Formula & Symmetry & Case & Theory & Remark & Result \\
\hline
FeRhNi2 & I4/mmm & (100) surface, 5.3 Å film & PBEsol & - & work function 4.8 eV \\
Y3As2Bi & P-3m1 & - & PBEsol & - & lowest optical phonon at the zone centre (negative if imaginary) 83.68 cm⁻¹ \\
La₂MnPt₄Si₃ & #115 & neutral V_La center, 30-atom cell, from the pure elements & MACE-MPA-0 (machine-learned potential) & not the ground state & defect formation energy 3.9 eV \\
Co₃Pt₃Ni₂(100) & #71 & 9.1 Å film & r2SCAN & - & work function 4.9 eV \\
V₃Cr₅(110) & #123 & 10.1 Å film & PET-OMat-S (machine-learned potential) & - & surface energy 3.0 J/m2 \\
Ti8CN3 & P-4m2 & neutral Ti vacancy (site 3 of 4), 24-atom cell & PBEsol & - & density of states within about 0.4 eV of the Fermi level 0.683 states/eV per atom \\
Pd₈AuSn₂(001) & #71 & 6.0 Å film & PBEsol & - & calculated band gap 0.0 eV \\
Co₃PdNi₂(110) & #123 & 3.5 Å film & HISS & - & spin polarisation near the Fermi level 69.40 % \\